DFT results

Q: What does HISS give for the (110) surface plane of monoclinic Ca2O8Ti3 (space group C2/m) (slab thickness = 10.4 Å)?
A: The computed lowest direct bandgap is 5.434 eV.

Task: estimate the PBEsol result for BaMg2Au3 (space group P4/mmm).
Answer: bulk modulus B 65 GPa